Relaxed structures from a DFT study of Ti(N(CH3)2)2Cl2 adsorbed on Si-terminated C54-TiSi2(111) precovered with 17.6 Ti per nm²

They can include metastable forms and reference structures, such as a clean host or a free molecule. Learned potentials proposed many of the starting structures, and made any amorphous part.

A slab (C4Cl2H12N2Si48Ti49, net moment 2.8 μB), relaxed in rev-vdW-DF2 with the first 30 atoms held:
117
Lattice="11.8869 0 0 -3.2621 11.4608 0 0 0 27.5" pbc="T T F"
Si 0.07 2.651 6
Si 6.014 2.651 6
Si 2.945 6.471 6
Si 8.889 6.471 6
Si -0.123 10.292 6
Si 5.82 10.292 6
Si 3.042 1.896 6.934
Si 8.986 1.896 6.934
Si -0.026 5.716 6.934
Si 5.917 5.716 6.934
Si 2.849 9.536 6.934
Si 8.792 9.536 6.934
Ti 5.072 0.384 7.256
Ti 11.016 0.384 7.256
Ti 2.004 4.204 7.256
Ti 7.947 4.204 7.256
Ti -1.065 8.024 7.256
Ti 4.879 8.024 7.256
Ti -0.968 3.448 8.19
Ti 4.975 3.448 8.19
Ti 1.907 7.269 8.19
Ti 7.85 7.269 8.19
Ti -1.162 11.089 8.19
Ti 4.782 11.089 8.19
Si 1.062 1.936 8.512
Si 7.005 1.936 8.512
Si 3.937 5.757 8.512
Si 9.88 5.757 8.512
Si 0.868 9.577 8.512
Si 6.812 9.577 8.512
Si 4.024 1.168 9.443
Si 9.96 1.169 9.434
Si 0.959 4.99 9.432
Si 6.893 4.993 9.424
Si -2.108 8.821 9.428
Si 3.828 8.821 9.431
Si 2.956 3.408 9.719
Si 8.891 3.407 9.71
Si -0.113 7.236 9.706
Si 5.82 7.239 9.709
Si 2.769 11.074 9.733
Si 8.709 11.068 9.721
Si 2.805 6.522 10.709
Si 8.736 6.538 10.719
Si -0.266 10.347 10.726
Si 5.646 10.34 10.703
Si -0.08 2.702 10.757
Si 5.87 2.685 10.752
Ti 1.968 1.213 11.042
Ti -1.115 5.028 10.983
Ti 4.844 5.022 10.999
Ti 1.78 8.846 11.014
Ti 7.706 8.861 10.983
Ti 7.939 1.215 11.062
Ti 7.803 4.194 11.836
Ti -1.193 8.019 11.837
Ti 10.852 0.341 11.851
Ti 4.945 0.358 11.886
Ti 1.88 4.177 11.858
Ti 4.734 8.017 11.85
Si 0.962 6.54 12.314
Si 6.851 6.526 12.312
Si 3.992 2.69 12.373
Si 9.93 2.665 12.38
Si -2.12 10.376 12.353
Si 3.879 10.396 12.427
Si 9.465 5.941 13.238
Si 6.646 2.033 13.337
Si 0.653 2.077 13.35
Si 3.527 5.897 13.273
Si 0.488 9.736 13.293
Si 6.391 9.725 13.283
Ti -0.309 4.525 13.509
Ti 8.521 8.315 13.515
Ti 5.648 4.46 13.59
Ti 2.622 8.321 13.641
Ti 2.783 0.644 13.675
Ti 8.839 0.667 13.914
Ti 8.515 3.639 14.255
Ti -0.442 7.411 14.274
Ti 5.458 7.386 14.304
Ti 2.585 3.551 14.36
Ti 2.413 11.215 14.382
Ti 8.28 11.208 14.36
Ti 1.548 5.987 14.924
Ti 7.486 6.031 14.897
Ti -1.518 9.796 14.932
Ti 4.639 2.197 14.982
Ti 4.474 9.834 15.026
Ti 10.687 2.467 15.063
Ti 4.325 5.218 15.678
Ti 10.199 5.297 15.688
Ti 1.265 9.011 15.692
Ti 7.246 8.997 15.718
Ti 7.392 1.552 15.848
Ti 1.279 1.222 15.916
Ti 10.443 0.245 16.81
H -1.067 11.194 17.002
Cl -0.974 3.707 17.284
H 4.468 10.062 17.443
N 6.58 9.758 17.517
H 8.436 8.682 17.602
N 0.368 0.62 17.813
Cl 8.448 1.26 17.987
C -1.686 11.279 17.965
H 4.988 8.467 18.09
C 5.233 9.543 18.058
H -1.866 10.225 18.237
C 7.573 8.976 18.263
H 2.272 0.261 18.701
H 7.143 8.042 18.663
C 0.075 1.298 19.093
H 10.992 1.808 19.057
H 8.032 9.539 19.096
H 5.12 9.971 19.073
H 0.841 2.056 19.338
H 0.043 0.562 19.918

A slab (C4Cl2H12N2Si48Ti49, net moment 2.6 μB), relaxed in rev-vdW-DF2 with the first 30 atoms held:
117
Lattice="11.8869 0 0 -3.2621 11.4608 0 0 0 27.5" pbc="T T F"
Si 0.07 2.651 6
Si 6.014 2.651 6
Si 2.945 6.471 6
Si 8.889 6.471 6
Si -0.123 10.292 6
Si 5.82 10.292 6
Si 3.042 1.896 6.934
Si 8.986 1.896 6.934
Si -0.026 5.716 6.934
Si 5.917 5.716 6.934
Si 2.849 9.536 6.934
Si 8.792 9.536 6.934
Ti 5.072 0.384 7.256
Ti 11.016 0.384 7.256
Ti 2.004 4.204 7.256
Ti 7.947 4.204 7.256
Ti -1.065 8.024 7.256
Ti 4.879 8.024 7.256
Ti -0.968 3.448 8.19
Ti 4.975 3.448 8.19
Ti 1.907 7.269 8.19
Ti 7.85 7.269 8.19
Ti -1.162 11.089 8.19
Ti 4.782 11.089 8.19
Si 1.062 1.936 8.512
Si 7.005 1.936 8.512
Si 3.937 5.757 8.512
Si 9.88 5.757 8.512
Si 0.868 9.577 8.512
Si 6.812 9.577 8.512
Si 4.027 1.177 9.434
Si 9.968 1.175 9.43
Si 0.959 4.994 9.434
Si 6.89 4.99 9.434
Si -2.113 8.811 9.43
Si 3.827 8.813 9.429
Si 2.962 3.425 9.726
Si 8.895 3.42 9.716
Si -0.114 7.237 9.715
Si 5.825 7.235 9.719
Si 2.758 11.061 9.714
Si 8.705 11.058 9.711
Si -0.075 2.705 10.726
Si 5.849 2.699 10.728
Si 2.803 6.52 10.746
Si 8.727 6.516 10.739
Si -0.272 10.344 10.723
Si 5.675 10.348 10.719
Ti 1.969 1.211 11.009
Ti 7.911 1.216 11.008
Ti -1.103 5.031 11.005
Ti 4.855 5.036 11.048
Ti 1.773 8.85 10.999
Ti 7.715 8.846 10.998
Ti 10.883 0.369 11.845
Ti 4.934 0.367 11.858
Ti 1.868 4.191 11.86
Ti 7.789 4.168 11.856
Ti -1.208 8 11.85
Ti 4.739 8.005 11.855
Si 9.949 2.709 12.341
Si 0.924 6.533 12.346
Si -2.132 10.351 12.336
Si 3.814 10.355 12.327
Si 4.033 2.737 12.396
Si 6.872 6.508 12.387
Si 6.405 9.733 13.249
Si 0.655 2.076 13.284
Si 6.593 2.055 13.331
Si 3.551 5.883 13.342
Si 9.478 5.895 13.292
Si 0.451 9.714 13.273
Ti 2.789 0.67 13.608
Ti 8.736 0.661 13.595
Ti -0.297 4.482 13.576
Ti 2.582 8.297 13.581
Ti 8.522 8.319 13.588
Ti 5.717 4.484 13.78
Ti 8.498 3.548 14.311
Ti 2.546 3.578 14.327
Ti -0.497 7.389 14.336
Ti 5.462 7.423 14.33
Ti 2.387 11.18 14.291
Ti 8.339 11.234 14.307
Ti -1.505 9.841 14.94
Ti 4.438 9.845 14.921
Ti 4.662 2.212 14.985
Ti 10.581 2.203 14.966
Ti 1.537 6.024 14.95
Ti 7.607 6.106 15.006
Ti 1.498 1.37 15.692
Ti 10.223 5.191 15.713
Ti 1.271 9.027 15.678
Ti 7.176 9.143 15.664
Ti 7.421 1.343 15.881
Ti 4.317 5.22 15.851
Ti 6.827 3.96 16.797
H 10.013 1.438 16.937
Cl 5.399 1.884 17.245
H 10.214 3.229 17.228
Cl 8.489 5.748 17.393
C 9.674 2.301 17.571
N 8.223 2.418 17.579
N 5.145 5.101 17.765
H 6.136 6.979 17.827
H 3.626 3.621 18.048
C 5.531 6.333 18.476
H 10.08 2.054 18.569
C 4.159 4.399 18.615
H 4.633 6.907 18.775
C 7.722 2.759 18.916
H 6.94 3.57 18.903
H 3.406 5.112 19
H 7.229 1.914 19.427
H 6.106 6.112 19.399
H 4.634 3.916 19.492
H 8.523 3.161 19.554

A slab (C4Cl2H12N2Si48Ti49, net moment 3.2 μB), relaxed in rev-vdW-DF2 with the first 30 atoms held:
117
Lattice="11.8869 0 0 -3.2621 11.4608 0 0 0 27.5" pbc="T T F"
Si 0.07 2.651 6
Si 6.014 2.651 6
Si 2.945 6.471 6
Si 8.889 6.471 6
Si -0.123 10.292 6
Si 5.82 10.292 6
Si 3.042 1.896 6.934
Si 8.986 1.896 6.934
Si -0.026 5.716 6.934
Si 5.917 5.716 6.934
Si 2.849 9.536 6.934
Si 8.792 9.536 6.934
Ti 5.072 0.384 7.256
Ti 11.016 0.384 7.256
Ti 2.004 4.204 7.256
Ti 7.947 4.204 7.256
Ti -1.065 8.024 7.256
Ti 4.879 8.024 7.256
Ti -0.968 3.448 8.19
Ti 4.975 3.448 8.19
Ti 1.907 7.269 8.19
Ti 7.85 7.269 8.19
Ti -1.162 11.089 8.19
Ti 4.782 11.089 8.19
Si 1.062 1.936 8.512
Si 7.005 1.936 8.512
Si 3.937 5.757 8.512
Si 9.88 5.757 8.512
Si 0.868 9.577 8.512
Si 6.812 9.577 8.512
Si 4.022 1.174 9.432
Si 9.961 1.179 9.422
Si 0.959 4.996 9.431
Si 6.895 4.994 9.436
Si -2.112 8.808 9.431
Si 3.824 8.813 9.435
Si 2.957 3.418 9.713
Si 8.893 3.425 9.717
Si -0.112 7.24 9.719
Si 5.826 7.238 9.723
Si 2.758 11.06 9.719
Si 8.706 11.053 9.702
Si -0.074 2.707 10.718
Si 5.866 2.708 10.733
Si 2.799 6.526 10.745
Si 8.738 6.528 10.747
Si -0.269 10.339 10.727
Si 5.66 10.34 10.718
Ti 1.966 1.201 11.008
Ti 7.908 1.211 11.001
Ti -1.099 5.037 11.008
Ti 4.842 5.032 11.022
Ti 1.768 8.85 11.02
Ti 7.713 8.851 10.996
Ti 10.867 0.366 11.819
Ti 1.877 4.194 11.848
Ti 4.926 0.359 11.862
Ti 7.816 4.193 11.872
Ti -1.194 7.995 11.862
Ti 4.746 8.005 11.872
Si 9.933 2.702 12.328
Si -2.115 10.338 12.332
Si 3.801 10.35 12.341
Si 4.007 2.707 12.354
Si 0.954 6.537 12.385
Si 6.869 6.52 12.373
Si 0.673 2.094 13.24
Si 6.598 2.101 13.287
Si 3.527 5.924 13.339
Si 6.394 9.733 13.267
Si 9.5 5.905 13.368
Si 0.447 9.744 13.353
Ti -0.273 4.477 13.542
Ti 2.786 0.679 13.643
Ti 8.712 0.67 13.593
Ti 5.659 4.489 13.649
Ti 2.58 8.319 13.612
Ti 8.515 8.325 13.574
Ti 8.321 11.258 14.208
Ti 2.588 3.586 14.312
Ti 8.548 3.572 14.334
Ti 2.416 11.23 14.332
Ti -0.494 7.406 14.393
Ti 5.493 7.411 14.367
Ti 10.574 2.178 14.911
Ti 4.448 9.861 14.945
Ti 4.634 2.203 14.966
Ti 7.551 6.036 14.997
Ti -1.595 9.825 15.032
Ti 1.526 6.031 15.069
Ti 1.391 1.433 15.664
Ti 7.41 1.415 15.694
Ti 4.349 5.182 15.712
Ti 7.3 9.224 15.686
Ti -1.39 5.111 15.819
Ti 1.262 9.07 15.816
H 8.049 7.095 16.698
Ti -0.773 7.553 17.085
H 2.601 8.084 17.143
H 7.609 5.381 17.224
Cl 0.747 5.592 17.381
Cl -2.57 9.303 17.364
C 8.226 6.291 17.462
N 9.642 5.994 17.578
N 0.718 8.894 17.836
C 2.089 8.446 18.09
H 7.797 6.721 18.39
H 2.72 9.258 18.493
H -0.607 10.403 18.525
H 9.197 4.267 18.756
C 9.8 5.194 18.811
H 2.148 7.568 18.757
C 0.357 9.957 18.789
H 1.118 10.759 18.779
H -1.043 4.907 18.979
H 9.449 5.766 19.693
H 0.29 9.566 19.822

A slab (C4Cl2H12N2Si48Ti49, net moment 2.8 μB), relaxed in rev-vdW-DF2 with the first 30 atoms held:
117
Lattice="11.8869 0 0 -3.2621 11.4608 0 0 0 27.5" pbc="T T F"
Si 0.07 2.651 6
Si 6.014 2.651 6
Si 2.945 6.471 6
Si 8.889 6.471 6
Si -0.123 10.292 6
Si 5.82 10.292 6
Si 3.042 1.896 6.934
Si 8.986 1.896 6.934
Si -0.026 5.716 6.934
Si 5.917 5.716 6.934
Si 2.849 9.536 6.934
Si 8.792 9.536 6.934
Ti 5.072 0.384 7.256
Ti 11.016 0.384 7.256
Ti 2.004 4.204 7.256
Ti 7.947 4.204 7.256
Ti -1.065 8.024 7.256
Ti 4.879 8.024 7.256
Ti -0.968 3.448 8.19
Ti 4.975 3.448 8.19
Ti 1.907 7.269 8.19
Ti 7.85 7.269 8.19
Ti -1.162 11.089 8.19
Ti 4.782 11.089 8.19
Si 1.062 1.936 8.512
Si 7.005 1.936 8.512
Si 3.937 5.757 8.512
Si 9.88 5.757 8.512
Si 0.868 9.577 8.512
Si 6.812 9.577 8.512
Si 4.021 1.172 9.429
Si 9.967 1.171 9.43
Si 0.959 4.998 9.434
Si 6.898 4.995 9.431
Si -2.11 8.814 9.433
Si 3.821 8.811 9.433
Si 2.952 3.421 9.715
Si 8.898 3.417 9.711
Si -0.106 7.245 9.725
Si 5.827 7.24 9.717
Si 2.757 11.056 9.719
Si 8.705 11.057 9.715
Si -0.077 2.705 10.725
Si 5.869 2.706 10.719
Si 2.782 6.521 10.725
Si 8.741 6.525 10.724
Si -0.266 10.339 10.747
Si 5.66 10.336 10.738
Ti 1.967 1.209 10.999
Ti 7.909 1.204 11
Ti -1.101 5.032 11.006
Ti 4.842 5.035 11.011
Ti 1.788 8.857 11.047
Ti 7.715 8.851 11.006
Ti 10.873 0.36 11.849
Ti 7.814 4.19 11.846
Ti 4.932 0.364 11.856
Ti 1.868 4.19 11.859
Ti -1.203 8.011 11.858
Ti 4.72 7.991 11.855
Si 4.01 2.715 12.329
Si 9.947 2.708 12.336
Si 6.879 6.534 12.344
Si -2.147 10.349 12.345
Si 0.964 6.561 12.389
Si 3.805 10.331 12.389
Si 0.649 2.074 13.273
Si 6.604 2.086 13.25
Si 3.531 5.868 13.324
Si 9.478 5.895 13.277
Si 0.482 9.699 13.345
Si 6.411 9.715 13.289
Ti 2.778 0.654 13.579
Ti 8.722 0.676 13.598
Ti -0.276 4.488 13.6
Ti 5.682 4.477 13.605
Ti 8.518 8.297 13.585
Ti 2.649 8.303 13.783
Ti 2.583 3.537 14.294
Ti 8.538 3.592 14.309
Ti -0.525 7.396 14.324
Ti 5.41 7.363 14.318
Ti 2.394 11.239 14.334
Ti 8.326 11.213 14.332
Ti 4.634 2.201 14.922
Ti 10.582 2.205 14.941
Ti 1.597 6.032 14.965
Ti 7.524 6.019 14.953
Ti -1.532 9.844 14.953
Ti 4.538 9.92 15.005
Ti 1.471 1.381 15.678
Ti 7.366 1.506 15.667
Ti 10.322 5.196 15.688
Ti 7.136 9.031 15.715
Ti 4.401 5.166 15.879
Ti 1.244 9.032 15.855
H 6.934 6.987 16.783
Ti 3.78 7.789 16.825
Cl 2.346 5.741 17.207
Cl 5.409 9.584 17.417
N 5.164 6.214 17.654
C 6.61 6.417 17.699
H 7.179 5.465 17.751
N 2.105 8.917 17.767
H 3.048 10.822 17.789
H 0.597 7.429 18.085
C 2.461 10.175 18.454
H 6.93 7.043 18.557
C 1.139 8.209 18.639
H 1.549 10.733 18.741
C 4.819 5.77 19.026
H 0.391 8.918 19.038
H 3.753 5.55 19.137
H 5.38 4.855 19.297
H 3.041 9.988 19.379
H 1.635 7.73 19.506
H 5.093 6.545 19.77

A slab (C4Cl2H12N2Si48Ti49, net moment 3.2 μB), relaxed in rev-vdW-DF2 with the first 30 atoms held:
117
Lattice="11.8869 0 0 -3.2621 11.4608 0 0 0 27.5" pbc="T T F"
Si 0.07 2.651 6
Si 6.014 2.651 6
Si 2.945 6.471 6
Si 8.889 6.471 6
Si -0.123 10.292 6
Si 5.82 10.292 6
Si 3.042 1.896 6.934
Si 8.986 1.896 6.934
Si -0.026 5.716 6.934
Si 5.917 5.716 6.934
Si 2.849 9.536 6.934
Si 8.792 9.536 6.934
Ti 5.072 0.384 7.256
Ti 11.016 0.384 7.256
Ti 2.004 4.204 7.256
Ti 7.947 4.204 7.256
Ti -1.065 8.024 7.256
Ti 4.879 8.024 7.256
Ti -0.968 3.448 8.19
Ti 4.975 3.448 8.19
Ti 1.907 7.269 8.19
Ti 7.85 7.269 8.19
Ti -1.162 11.089 8.19
Ti 4.782 11.089 8.19
Si 1.062 1.936 8.512
Si 7.005 1.936 8.512
Si 3.937 5.757 8.512
Si 9.88 5.757 8.512
Si 0.868 9.577 8.512
Si 6.812 9.577 8.512
Si 4.026 1.169 9.433
Si 9.962 1.173 9.434
Si 0.95 4.999 9.422
Si 6.898 4.993 9.432
Si -2.114 8.814 9.434
Si 3.833 8.817 9.433
Si 2.953 3.413 9.703
Si 8.896 3.419 9.723
Si -0.114 7.245 9.719
Si 5.83 7.237 9.713
Si 2.761 11.058 9.721
Si 8.7 11.056 9.718
Si -0.093 2.701 10.725
Si 5.87 2.698 10.727
Si 2.801 6.527 10.715
Si 8.742 6.525 10.731
Si -0.271 10.35 10.748
Si 5.673 10.344 10.737
Ti 1.959 1.21 10.991
Ti 7.907 1.209 11.024
Ti -1.101 5.033 11.002
Ti 4.841 5.019 11.003
Ti 7.719 8.849 11.014
Ti 1.78 8.857 11.02
Ti 1.854 4.187 11.824
Ti 4.943 0.359 11.864
Ti 10.881 0.372 11.861
Ti 7.802 4.174 11.867
Ti -1.198 8.008 11.865
Ti 4.749 8.013 11.851
Si 4.013 2.704 12.324
Si 0.944 6.54 12.34
Si 6.883 6.526 12.348
Si 9.935 2.709 12.357
Si -2.148 10.342 12.361
Si 3.823 10.359 12.382
Si 3.546 5.916 13.241
Si 0.647 2.084 13.286
Si 9.468 5.9 13.279
Si 0.49 9.703 13.34
Si 6.427 9.732 13.296
Si 6.586 2.083 13.358
Ti 2.779 0.676 13.557
Ti 8.721 0.661 13.621
Ti -0.295 4.493 13.586
Ti 5.659 4.493 13.632
Ti 2.627 8.3 13.608
Ti 8.55 8.298 13.64
Ti 2.569 3.616 14.217
Ti -0.486 7.385 14.315
Ti 5.474 7.407 14.312
Ti 8.345 11.231 14.339
Ti 8.543 3.57 14.353
Ti 2.365 11.189 14.425
Ti 1.561 6.017 14.923
Ti 4.559 2.197 14.998
Ti 10.597 2.216 14.962
Ti 7.51 6.017 14.958
Ti -1.439 9.876 14.984
Ti 4.464 9.852 14.98
Ti 1.586 1.453 15.693
Ti 10.284 5.237 15.687
Ti 4.274 5.255 15.653
Ti 7.252 9.023 15.69
Ti 7.351 1.361 15.839
Ti 1.353 8.968 15.904
H 4.125 8.583 16.956
Ti 1.865 11.414 17.064
H 8.461 0.062 17.239
Cl -0.491 10.056 17.226
Cl 3.507 1.848 17.363
N 6.72 1.18 17.82
N 2.432 9.574 17.81
C 3.641 8.766 17.936
C 8.011 0.568 18.144
H 3.416 7.752 18.327
H 5.575 2.854 18.447
H 8.748 1.313 18.496
H 4.387 9.223 18.616
C 6.432 2.258 18.779
H 7.301 2.935 18.873
H 4.677 11.228 18.901
C 1.871 9.802 19.15
H 1.246 10.726 19.19
H 1.202 8.989 19.486
H 6.209 1.856 19.787
H 2.675 9.936 19.895
